First-principles data

Crystal, Space group, System, Functional, Remark, Result
Al2Nb2C3, C2/m, -, PBEsol, -, electronic density of states near the Fermi level (within about 0.2 eV) 0.345 states/eV per atom
LaIrPd, No. 74, "biaxial ε∥ = +3%, (001) plane", PBEsol, -, electronic density of states near the Fermi level (within about 0.2 eV) 0.629 states/eV per atom; strain energy 15.20 meV/atom; average in-plane stress (tensile positive) 4.031 GPa
TiCu6Al, Pmm2, -, LDA, -, electronic density of states near the Fermi level (within about 0.2 eV) 0.469 states/eV per atom
platinum, -, -, WC, -, electronic density of states near the Fermi level (within about 0.2 eV) 1.841 states/eV per atom; average Fermi velocity 4.171 10⁵ m/s
Zr2Ta2CN3, No. 44, -, r2SCAN-L, -, electronic density of states near the Fermi level (within about 0.2 eV) 0.458 states/eV per atom
TaNbC2, No. 187, under 5 GPa pressure, revTPSS, -, electronic density of states near the Fermi level (within about 0.2 eV) 0.407 states/eV per atom; average Fermi velocity 4.413 10⁵ m/s
Cd3SbCl3, Pm-3m, -, PBEsol, -, electronic density of states near the Fermi level (within about 0.2 eV) 0.110 states/eV per atom; polycrystalline shear modulus in the Voigt-Reuss-Hill approximation 20.56 GPa; Young's modulus E in the Hill approximation 54.45 GPa; C11 99.35 GPa; C12 27.77 GPa; C44 13.94 GPa
TaFeGa5, P4/mmm, -, SOGGA, -, electronic density of states near the Fermi level (within about 0.2 eV) 0.509 states/eV per atom
Ir2PtPd, No. 123, constrained to the Ir2PtNi lattice, HSE06, -, electronic density of states near the Fermi level (within about 0.2 eV) 0.738 states/eV per atom; average Fermi velocity 5.532 10⁵ m/s
Zn2RhAl3, R-3m, at 10 GPa, HSE06, -, electronic density of states near the Fermi level (within about 0.2 eV) 0.215 states/eV per atom; polycrystalline shear modulus in the Voigt-Reuss-Hill approximation 69.16 GPa; Young's modulus E in the Hill approximation 179.4 GPa; C11 217.6 GPa; C12 77.70 GPa; C13 115.5 GPa
Pb2MoO4, I4/mmm, -, LDA, -, electronic density of states near the Fermi level (within about 0.2 eV) 0.397 states/eV per atom
Zr3PdNiCuAl3, No. 174, "+1.5% biaxial strain in (11-20), no Poisson relaxation", HSEsol+SOC, -, electronic density of states near the Fermi level (within about 0.2 eV) 0.435 states/eV per atom
Pd5ZnBi, No. 123, -, LDA, -, electronic density of states near the Fermi level (within about 0.2 eV) 0.543 states/eV per atom
gamma-zirconium monohydride, -, "biaxial ε∥ = -0.8%, (001) plane", r2SCAN, -, electronic density of states near the Fermi level (within about 0.2 eV) 0.448 states/eV per atom; strain energy 1.165 meV/atom; average in-plane stress (tensile positive) -1.459 GPa
Y4Zn3In, R-3m, "+2% biaxial strain in the (11-20) plane, other dimensions held", r2SCAN, -, electronic density of states near the Fermi level (within about 0.2 eV) 0.758 states/eV per atom; strain energy 8.339 meV/atom; average in-plane stress (tensile positive) 2.837 GPa
A15 Ti3Ir, Pm-3n, -1% uniaxial strain along [001], r2SCAN, -, electronic density of states near the Fermi level (within about 0.2 eV) 1.240 states/eV per atom; strain energy 0.015 meV/atom; uniaxial normal stress (compression negative) -0.168 GPa
MnPt4Cd3, No. 47, constrained to the MnPt4Zn3 lattice, HSE06, -, electronic density of states near the Fermi level (within about 0.2 eV) 0.165 states/eV per atom; spin polarisation near the Fermi level -7.86 %; max. atomic spin moment ms 4.320 μ_B
TiCu2Al, No. 225, "biaxial ε∥ = +1.2%, (111) plane", TM, -, electronic density of states near the Fermi level (within about 0.2 eV) 0.428 states/eV per atom; average Fermi velocity 4.951 10⁵ m/s
Ru3Co4Ga, No. 123, constrained to the Fe3Co4Ga lattice, r2SCAN, -, electronic density of states near the Fermi level (within about 0.2 eV) 0.690 states/eV per atom; spin polarisation near the Fermi level -21.88 %; max. atomic spin moment ms 1.791 μ_B
V5Pd2, I4/mmm, on the lattice of Ta5Pd2, r2SCAN, -, electronic density of states near the Fermi level (within about 0.2 eV) 1.211 states/eV per atom
monoclinic Pt3Si, -, "+1.5% biaxial strain in (001), no Poisson relaxation", PBEsol, -, electronic density of states near the Fermi level (within about 0.2 eV) 0.225 states/eV per atom; strain energy 10.46 meV/atom; average in-plane stress (tensile positive) 7.330 GPa
BaPd2Ga, No. 59, -, TM, -, electronic density of states near the Fermi level (within about 0.2 eV) 0.377 states/eV per atom
Bi6In2N, Fm-3m, -, LDA (VWN), doubtful, electronic density of states near the Fermi level (within about 0.2 eV) 0.599 states/eV per atom
Zr3VC3N, No. 160, -, optB86b-vdW, -, electronic density of states near the Fermi level (within about 0.2 eV) 0.235 states/eV per atom
Ba2Cu2AsSbF2, No. 99, "+2.4% biaxial strain in (001), no Poisson relaxation", HSE06, -, electronic density of states near the Fermi level (within about 0.2 eV) 0.257 states/eV per atom
Ti6Y2N, No. 164, under 3 GPa pressure, LDA, -, electronic density of states near the Fermi level (within about 0.2 eV) 1.169 states/eV per atom
Sr3BiO6, No. 148, uniaxial [0001] strain of -1%, r2SCAN, "doubtful: the average over energy may be far from the value at the Fermi level itself, and can even change the other way", electronic density of states near the Fermi level (within about 0.2 eV) 1.224 states/eV per atom
W2CoAg, Pmm2, at 4 GPa, r2SCAN, -, electronic density of states near the Fermi level (within about 0.2 eV) 0.759 states/eV per atom; average Fermi velocity 3.434 10⁵ m/s
Sn5C4Si, No. 8, -, PBEsol, -, electronic density of states near the Fermi level (within about 0.2 eV) 0.155 states/eV per atom
MgTi3C, No. 221, constrained to the MgZr3C lattice, PBEsol, -, electronic density of states near the Fermi level (within about 0.2 eV) 0.787 states/eV per atom
Y3Zn2Ga, No. 164, "biaxial ε∥ = +2.4%, (0001) plane", rMS-RPBEl, -, electronic density of states near the Fermi level (within about 0.2 eV) 0.823 states/eV per atom
Sc2VAlO6, No. 146, -, PBEsol, -, electronic density of states near the Fermi level (within about 0.2 eV) 0.578 states/eV per atom; spin polarisation near the Fermi level 100 %; max. atomic spin moment ms 1.714 μ_B